Computed values

Crystal, Space group, Case, Method, Remark, Mean electron mass [electron masses]
Pb3HgS2Se2, R3m, -, r2SCAN, -, 0.17
Ca2TeF2, P-3m1, (11-20) plane strained biaxially by -1.5%, AM05, -, 0.56
C8H12, C2/c, at 4 GPa, TASK, -, 1.10
Pb2HfTiO6, P4/mmm, -, MGGAC, doubtful, 0.82